Calculated properties

| Crystal | System | Functional | Remark | Result |
|---|---|---|---|---|
| an isolated pair of neutral C and O atoms | lowest electronic state found, spin-unrestricted | scalar-relativistic ωB97M-V | unlike r2SCAN's | excess of α over β electrons at an interatomic distance of 0.05 Å 0.00; excess of α over β electrons at an interatomic distance of 0.25 Å 0.00; excess of α over β electrons at an interatomic distance of 0.3 Å 0.00 |
| SiH4 adsorbed on hydroxylated m-ZrO2(-111), 4.5 bridging OH nm⁻² | 0.75 intact molecules per nm² | ωB97M-V//r²SCAN+rVV10 | not checked against measurements; a bond of the surface opens | adsorption energy E_ads (negative = exothermic) -0.77 eV |
| a-Hf2Si2O5N2 | reaction Hf-N + H2O → Hf-OH + H-N of one molecule with one Hf-N bond, at one 2.08 Å bond picked for a low transition state and for a low product, with the attacked Hf bonded to 3 N and 2 O, and the leaving N to 1 Si and 2 Hf at angles of 97° and 117° to the bond, in the product | r²SCAN+rVV10 | a learned potential made the glass; other bonds change too; the attacked bond doesn't fully break | net charge on the attacked Hf by Bader partitioning 2.51 e; AIM charge on the departing nitrogen atom -1.86 e; Bader charge on the O atom of the molecule -1.33 e; Bader charge of the transferred hydrogen 0.46 e |
| aqueous conversion of [Ni(C3H4N2)(OH)(H2O)4]⁺ (octahedral, triplet, ligand bound by 1 ring N, protonated at ring N) to [Ni(C3H4N2)(OH)(H2O)3]⁺ (square pyramidal, triplet, ligand bound by 1 ring N, protonated at ring N) | balanced by liquid water; ligand, in any protonation state: imidazole | r²SCAN-D4/SMD//B3LYP-D4 with no outer waters | not checked against measurements | standard free energy change ΔG° at 25 °C 7.3 kJ/mol |
| first transition state in the aqueous oxidation of the Si-H bond of Si(OSiH3)2(SiH3)-H (a cluster model of silicon's native oxide) by H2O2 | 3 further explicit waters, etchant at 1 mol/L, multistep oxidation; at this point: Si-O forms and H transfer | ωB97M-V/SMD//B3LYP-D4 | - | Wiberg bond index (WBI) for the Si-H bond to the departing group 0.85; IAO atomic charge at the Si centre 1.18 e; IAO charge on the leaving H -0.20 e; Wiberg bond order (WBO) of the forming silicon–oxygen bond 0.38 |
| single Ag atom on freestanding pristine monolayer 1H-WSe2 | adsorbed state, 81-atom supercell of the sheet | HSE06+rVV10 on r²SCAN+rVV10 geometries | - | energy of the highest occupied state referenced to the atom-side vacuum level -4.31 eV; lowest unoccupied eigenvalue aligned to the electrostatic vacuum potential on the atom's side -3.59 eV |
| all-amorphous Al2O3-on-In3GaZn2O8 stack | Al atom (bonded to 4 O at 1.69 to 1.99 Å; 3.2 Å from the defect's centre; 1.2 Å into the amorphous Al2O3 from the interface) at an O vacancy with added 2 H (charge +4; 0.3 Å into the amorphous In3GaZn2O8 from the interface) in a stack | HSE06 ΔSCF | atoms' shifts narrowly missed their lab check; one small model of the interface; includes a wider rearrangement of the stack; the passivant doesn't stay bonded at the defect; a lower structure may be missing; the frozen core made Al's shifts 12% off in test molecules | Al 2p core-level shift relative to the same atom in the defect-free structure 1.55 eV |
| Cl-terminated Ge(111) with one Cl per top-layer Ge atom | etch step Cl2(g) → Cl (near the surface, with no covalent bond to it) + Cl (on its neighbour Ge), with the surface's Ge-Ge parted (the first reaction of Cl2 near the Ge-Ge back bond of (*Ge)3GeCl), 1.25 nm² surface cell | r²SCAN+rVV10 | not checked against measurements | adsorption energy before reaction (negative if bound) -0.17 eV |
| O_i in a-In-Ga-O (In:Ga = 3:1) | peroxo species when q = 0, r(O–In) = 2.09, 2.23 Å and, for the partner atom, r(O′–In) = 2.20, 2.22 Å | r2SCAN meta-GGA | a learned potential made the glass; not checked against measurements, and a related check on crystals missed; a single hole may be bound too weakly; one site in one model | (0/-) charge transition level below the CBM 0.22 eV; (-/2-) charge transition level below the CBM 0.57 eV; (0/-) charge transition level above the VBM 1.02 eV; (-/2-) charge transition level above the VBM 0.67 eV |
| gas-phase dissociative ionization e⁻ + AlMe2(PH3) → AlMe(PH3)⁺ + CH3 + 2 e⁻ | - | PBE0-D3(BJ)//ωB97X-D3(BJ) | not checked against measurements | thermochemical threshold Eth(0 K) 8.78 eV |
| an O vacancy in amorphous Ga-Zn oxide (Ga:Zn = 1:5) | 150-atom sample no. 3 | HSE06 + transition-state theory with r²SCAN prefactors | a learned potential made the glass; not checked against measurements | log10 D (cm²/s) at 100 °C, EF at the CBM, with trapping in charge state 0 -32.7; log10 D (cm²/s) at 200 °C, EF at the CBM, with trapping in charge state 0 -26.2; log10 D (cm²/s) at 300 °C, EF at the CBM, with trapping in charge state 0 -21.9; log10 D (cm²/s) at 400 °C, EF at the CBM, with trapping in charge state 0 -19.0 |
| single gas-phase pair of neutral Xe and Ir atoms | lowest-energy electronic solution found, vs. two non-interacting atoms | scalar-relativistic CCSD(T) | not checked against measurements; lacks spin-orbit coupling, which matters here | energy relative to the separated atoms at R = 2 Å 3.592 eV; energy relative to the separated atoms at R = 2.2 Å 1.050 eV; energy relative to the separated atoms at R = 2.4 Å 0.299 eV; energy relative to the separated atoms at R = 2.6 Å 0.325 eV; energy relative to the separated atoms at R = 2.8 Å 0.133 eV |